monoclinic MgBe<sub>4</sub>TeSe<sub>4</sub> (P2<sub>1</sub>, No. 4) by r2SCAN meta-GGA => r2SCAN electronic dielectric constant 5.63
tetragonal Rb<sub>2</sub>MnCl<sub>5</sub> (P4/mmm, No. 123) by PBE+U, of the electrons alone, at long wavelengths => refraction index 1.712, birefringence δ 0.109
cubic Pt<sub>3</sub>Al<sub>3</sub>Si<sub>4</sub> (Im-3m, No. 229) by DFT (PBE) => E<sub>form</sub> -0.6 eV/atom
Na2PdSe2 (Cmc21) by r2SCAN+rVV10 => volumetric mass density 4.68 g/cm^3, formation energy with respect to competing phases -30 meV per atom, crystal binding energy relative to isolated atoms 3.36 eV/atom